Simulation summary

| formula | symmetry | functional | remark | result |
|---|---|---|---|---|
| monoclinic LaN4Ta5 | #12 | DFT-r2SCAN | - | density 13.36 g/cm³; energy above competing phases 64 meV/atom; cohesive energy 7.45 eV/atom; states at Fermi level 0.38 per eV per atom |
| GaGeRuO6 | P42nm | DFT-r2SCAN | - | formation energy -1.57 eV per atom |
| K4MgTi4Te9 | P3m1 | DFT-r2SCAN | - | density 4.47 g/cm³; energy above competing phases 37 meV/atom; cohesive energy 3.48 eV/atom |
| hexagonal HfTi2 | #191 | DFT-r2SCAN | - | magnetic moment 0.00 μB per atom |
| orthorhombic Fe4Ge3LaSiTh | #38 | DFT-r2SCAN | - | formation energy -0.46 eV per atom |
| ScZr3O3N3 | R-3 | DFT-r2SCAN | - | shear modulus 90 GPa; Young's modulus 234 GPa |
| CsFeSiO4 | Imm2 | DFT-HSE06 | - | calculated least direct gap 4.86 eV |
| monoclinic B11PSi2(1 1 0) surface | #8 | DFT-r2SCAN | may be polar | surface energy 2.88 J/m² |